Calculated properties

Li3O4Rh [Cmmm], ε_biax = +1% in the (010) plane
functional: revPBE0
maximum zone-centre vibrational frequency of the computational cell: 714.6 cm^-1
largest local magnetic moment (spin contribution): 0.997 Bohr magnetons
strain energy: 0.833 meV atom⁻¹
avg. in-plane stress (+ = tension): 1.473 GPa

CsTlZrBr6 [R3]
functional: rVV10
maximum zone-centre vibrational frequency of the computational cell: 215.7 cm^-1